Calculated properties

At the HSE06 on r2SCAN geometries level, a Ga atom (bonded to 4 O; 3.62 Å from the defect) at an O vacancy holding one H (charge -1; as H on metal; the missing O was bonded to 4 Ga; nearest metals Ga at 1.4 Å, Ga at 1.8 Å, Ga at 2.3 Å, Ga at 2.5 Å and Ga at 3.3 Å) in amorphous In-Ga-O with In:Ga = 1:5 (remark: such values missed their lab check; a learned potential made the glass; it may ionize in a larger cell; metals trap two of the electrons, and in HSE06 such forms are almost never as stable as charge +1) shows a ⁷¹Ga NMR quadrupolar coupling parameter C_Q of -22.3 MHz. According to r2SCAN on r2SCAN+rVV10 geometries, the reaction Se-Se + H2O → Se-OH + H-Se of one molecule with one Se-Se bond in a-As₂Se₃ (at one typical 2.36 Å bond, attacked Se bonded to 1 Se and 1 As, leaving Se bonded to 1 Se and 1 As at 108° to the bond) (remark: the same calculation in r2SCAN+rVV10 missed its lab check on reaction energies; a learned potential made the glass) has a ΔEr with respect to the isolated gas molecule and the empty glass host (exothermic if < 0) of 1.39 eV. According to r2SCAN with semicore states, a Zn atom (bonded to 4 O at 1.94 to 2.03 Å) in amorphous Ga-Zn oxide (Ga:Zn = 2:1) (defect-free, quenched sample 5) (remark: such values missed their lab check; a learned potential made the glass) has a C_Q(⁶⁷Zn) of 11.5 MHz. According to HSE06 on r2SCAN geometries, an In atom (bonded to 5 O; 3.42 Å from the defect) at an O vacancy with one H 2.5 Å away (charge -1; as H on metal; the missing O was bonded to 3 In; the metals nearest to the vacant site are In at 1.7 Å, In at 2.0 Å, In at 2.5 Å, In at 3.3 Å and In at 4.0 Å) in amorphous In₂O₃ (remark: such values missed their lab check, which had only other elements; a learned potential made the glass; it may ionize in a larger cell; metals trap two of the electrons, and in HSE06 such forms are almost never as stable as charge +1) has a ¹¹⁵In quadrupolar coupling constant C_Q of 329 MHz. At the PBE0-D3(BJ) on a saddle from the learned potential OrbMol-v2 level, the formation of RuO₃(OH)(SH) from RuO₄ and H₂S via gas-phase addition (remark: not checked against measurements; DFT didn't confirm this saddle) shows a singlet TS electronic energy with respect to the isolated reactants of 93.0 kJ mol⁻¹. At the HISS level, H_i in a-In-Sn-O (In:Sn = 1:1) (averaged over sites) (remark: a learned potential made the glass; not checked against measurements; in r2SCAN it would probably ionise first at some sites; a larger cell would probably lower r2SCAN's barrier at some sites) shows a lowest elementary-step migration energy of metal-bound H to another metal, charge -1 of 0.89 eV. According to B3LYP-D4/C-PCM, the first transition state encountered when aqueous F⁻ breaks the Si-O bond of Si(OH)₂F-OSiH₃ (a cluster representing SiO₂) (no further explicit waters, etchant at 1 mol/L, associative path; at this point: Si-F forms) has a distance between the central Si and the leaving O of 1.623 Å, a magnitude of the imaginary wavenumber of 78 cm⁻¹, a forming Si–F bond distance of 2.607 Å and an angle between the incoming and leaving groups at the reaction center of 86 deg. According to r2SCAN+rVV10, a vacuum-separated Hf₀.₅Zr₀.₅O₂ (101) slab containing 8 cation planes and constructed from the non-centrosymmetric orthorhombic structure (space group Pca2_1) (polarization along the c axis, alternating Hf/Zr layers, coverage of 1 NH₃ per 37 Å² on each surface) (remark: not checked against measurements; it may have no barrier to the lower form; only metastable) has an average Bader charge per cation in cation layer 1 from the P+ surface of 2.62 e, an average Bader charge per cation in cation layer 2 from the P+ surface of 2.66 e, an average Bader charge per cation in cation layer 3 from the P+ surface of 2.67 e, an average Bader charge per cation in cation layer 4 from the P+ surface of 2.67 e, an average Bader charge per cation in cation layer 5 from the P+ surface of 2.67 e and an average Bader charge per cation in cation layer 6 from the P+ surface of 2.68 e. According to r2SCAN+rVV10, CoCp(CO)2 adsorbed on bare TiN(100) (not dissociated, surface concentration 0.86E14 cm-2) (remark: partly dissociated, with a bond stretched by over 18%) has a shortest interfacial C-Ti bond, adsorbate C to substrate Ti of 2.63 Å, a largest change in Co-C bond length on adsorption of 2.366 Å, a largest change in C-H bond length on adsorption of 0.042 Å and a largest Δd(C-C) on adsorption of -0.035 Å. According to r2SCAN on HSE06 geometries, the complex formed by substitutional As and substitutional Se (As(Si)–Se(Si)) in diamond cubic silicon [Fd3̄m, #227] (charge 0, spin 1/2, about C3v symmetry, nucleus: As with 3 Si at 2.38 Å, part of the defect, 4.05 Å from the atom with the most spin) (remark: probably depends on the cell's size) has a ⁷⁵As NQCC of -95.5 MHz and a site spin magnetisation (Voronoi-cell integration) of 0.006 electrons. At the GGA-PBEsol level, antimony substituted on an Si site at the coincidence interface of tetragonal MoSi₂(110) with TiN(001) (1.06 nm² of interface per solute atom, surface cell ratio 6:12, relative rotation 1.7°, residual TiN strain 2.7% / -3.8%) (remark: not checked against measurements; an idealized interface, with no sites tried inside the TiN) shows an E_seg,min (from a substitutional site in bulk MoSi₂, negative if bound) of -1.04 eV. According to transition-state theory on r2SCAN+rVV10, a single Mg adatom on Al(100) (remark: this method missed its lab check on barriers) has a Γ_hop per path in the easiest direction at 25 °C of 200000 s⁻¹, a Γ_hop per path in the easiest direction at 100 °C of 6.6e+06 s⁻¹, a Γ_hop per path in the easiest direction at 250 °C of 3.7e+08 s⁻¹ and a Γ_hop per path in the easiest direction at 400 °C of 3.4e+09 s⁻¹. According to HSE, the complex formed by Hf at the Al position and Hf at the Al position (Hf(Al)–Hf(Al)) in theta-alumina (charge +1, spin 1/2, on the Al site with 6 O at a mean 1.93 Å and the Al site with 6 O at a mean 1.93 Å, about Cs symmetry, nucleus: Al with 4 O at 1.74 to 1.78 Å, 3.28 Å from the atom with the most spin, mean of 2 alike) (remark: the isotropic part lacks core polarization) has a ²⁷Al Fermi contact coupling A_iso of 7.06 MHz and a b(²⁷Al) = (A∥ − A_iso)/2 of 0.68 MHz. According to LAK ΔSCF on r2SCAN geometries, a Ga atom (neighbours O at 1.90, 1.95, 1.95 and 2.04 Å; H at 1.70 Å; nearest metal Zn at 2.84 Å; 1.7 Å from the defect) at an O vacancy holding one H (charge +1; as H on metal; the missing O was bonded to 1 In, 1 Ga and 1 Zn; nearest metals Ga at 2.1 Å, Zn at 2.1 Å, In at 2.7 Å, Ga at 2.7 Å and Zn at 3.1 Å) in amorphous InGaZnO_x (In/Ga/Zn molar ratio 1/4/1) (remark: not checked against measurements; a learned potential made the glass; without the cell's charged background, about 0.2 eV higher per unit of positive charge) has a ΔEB(Ga 2p) with respect to the pristine-film Ga average of -0.02 eV. At the r2SCAN+rVV10 level, the reaction O-TaCl4* + H2O → O-TaCl3(OH)* + HCl (co-reactant's ligand exchange; following O-H* + TaCl5 → O-TaCl4* + HCl; the grafted Ta is bonded to one O of the surface; one surface proton has also moved) on a-Ta₂O₅ slab with a surface OH concentration of 4.7 per nm² (periodic cell with a 1.27 nm² cross section) (remark: this method missed its lab check on barriers; one patch of a glass that a learned potential made; the barrier may be largely the molecule's release from another site; the reference surface relaxed to a lower form) shows an Ea (from the adsorbed state) of 0.95 eV, a ΔETS (vs. separated reactants) of -0.04 eV, a reverse barrier from the adsorbed products of 0.13 eV and an overall activation energy (maximum energy increase from any state to any later state, including desorption) of 1.29 eV. According to binary-encounter-Bethe (BEB) theory on G0W0 levels//ωB97X-D3(BJ), gaseous Hdmamp (name: 1-dimethylamino-2-methyl-2-propanol) (remark: not checked against measurements) has a total ionisation cross section σ_ion for 10 eV electrons of 0.171 Å², a total ionisation cross section σ_ion for 12 eV electrons of 0.657 Å², a total ionisation cross section σ_ion for 15 eV electrons of 2.39 Å², a total ionisation cross section σ_ion for 20 eV electrons of 7.03 Å², a total ionisation cross section σ_ion for 30 eV electrons of 14.1 Å² and a total ionisation cross section σ_ion for 50 eV electrons of 20.2 Å².